First-principles data

formula	space group	theory	remark	mixing energy relative to MoNi2Si3 and MoCo2Si3 in the R3m structure [meV/atom]
MoCoNiSi3	Pm	SCAN+rVV10	doubtful: it includes the strain energy of another functional's geometry	28.18